DFT results

crystal & space group & case & method & result & experiment \\
\hline
Ru2CrGe & No. 225 & spin polarisation off & r2SCAN & density 10.42 g/cm³; cohesive energy 4.95 eV/atom; states at Fermi level 1.441 per eV per atom & - \\
HfTaMoRe3 & No. 164 & - & r2SCAN & density 16.60 g/cm³; energy above competing phases 162 meV/atom; cohesive energy 7.32 eV/atom; states at Fermi level 0.81 per eV per atom & - \\
CrF2 (chromium(II) fluoride) & No. 148 & - & r2SCAN+U+rVV10 & density 3.51 g/cm³; energy above competing phases 68 meV/atom & CrF2 (P21/c): density 3.79 g/cm³ (298 K) \\
Cs3In8Pb & No. 119 & - & r2SCAN & density 5.61 g/cm³; energy above competing phases 49 meV/atom; cohesive energy 2.24 eV/atom; states at Fermi level 0.43 per eV per atom & - \\
KB2AsO6 & No. 1 & spin polarisation off & r2SCAN & density 3.24 g/cm³; cohesive energy 5.41 eV/atom & - \\
Mg9Pt4Ge & No. 194 & - & r2SCAN & density 6.99 g/cm³; energy above competing phases 25 meV/atom; cohesive energy 3.66 eV/atom; states at Fermi level 0.34 per eV per atom & - \\
CsFeSe2 & No. 71 & - & r2SCAN+rVV10 & density 4.59 g/cm³; energy above competing phases -64 meV/atom; cohesive energy 3.75 eV/atom & - \\
Fe2(NH3)2O3 & No. 155 & - & r2SCAN & density 2.55 g/cm³; energy above competing phases 20 meV/atom; cohesive energy 4.03 eV/atom & - \\
Mg2Co3Zn & No. 194 & - & r2SCAN & density 5.83 g/cm³; energy above competing phases 0 meV/atom; cohesive energy 3.22 eV/atom; states at Fermi level 0.53 per eV per atom & - \\
beta-lithium iron phosphate & - & - & r2SCAN+U+rVV10 & density 3.74 g/cm³ & LiFePO4 (Pnma): density 3.44 g/cm³ \\
TiNbB4 & No. 191 & - & r2SCAN & density 5.75 g/cm³; energy above competing phases -16 meV/atom; cohesive energy 6.93 eV/atom; states at Fermi level 0.23 per eV per atom & - \\
Sr4PS2Cl & Cmmm & - & r2SCAN & density 3.48 g/cm³; energy above competing phases 9 meV/atom; cohesive energy 4.42 eV/atom & - \\
tetragonal Nb4N3 & - & - & r2SCAN & density 8.25 g/cm³; energy above competing phases 80 meV/atom; cohesive energy 6.86 eV/atom; states at Fermi level 0.35 per eV per atom & NbN0.75 (alloy, tetragonal, I4/mmm): density 8.32 g/cm³ (300 K, 42.9 at.% N) \\
K2PtTe & Cmcm & - & r2SCAN & density 5.39 g/cm³; cohesive energy 3.18 eV/atom & - \\
Li4AgCl5 & No. 4 & - & r2SCAN & density 2.41 g/cm³; energy above competing phases 9 meV/atom; cohesive energy 3.34 eV/atom & - \\
MgCdSiS4 & No. 82 & - & r2SCAN+rVV10 & density 3.13 g/cm³; energy above competing phases 58 meV/atom; cohesive energy 3.90 eV/atom & - \\
Na(HF)2F·H2O & Cc & - & r2SCAN+rVV10 & density 1.91 g/cm³; energy above competing phases 30 meV/atom; cohesive energy 3.58 eV/atom & - \\
BaSr2Bi2 & No. 164 & - & PBE & density 5.37 g/cm³; energy above competing phases -6 meV/atom; cohesive energy 2.96 eV/atom & - \\
RbVO3 (rubidium metavanadate) & No. 57 & - & r2SCAN+rVV10 & density 3.68 g/cm³; energy above competing phases -20 meV/atom; cohesive energy 5.44 eV/atom & - \\
V3CAs & Cmcm & - & PBE & density 6.55 g/cm³; energy above competing phases 1 meV/atom; cohesive energy 5.92 eV/atom; states at Fermi level 0.78 per eV per atom & - \\
LuMgBC2 & No. 12 & - & r2SCAN & density 5.91 g/cm³; cohesive energy 5.82 eV/atom & - \\
ordered Mg0.5Hg0.5Br & No. 164 & - & r2SCAN+rVV10 & density 5.51 g/cm³; energy above competing phases 74 meV/atom; cohesive energy 2.59 eV/atom & - \\
K2PdF6 & P-3m1 & - & r2SCAN & density 3.81 g/cm³; cohesive energy 3.57 eV/atom & - \\
monoclinic potassium hexabromorhenate & - & - & r2SCAN+rVV10 & density 4.51 g/cm³; energy above competing phases -82 meV/atom; cohesive energy 3.26 eV/atom & K2ReBr6 (J1_1 type, Fm-3m): density 4.4 g/cm³ (X-ray density) \\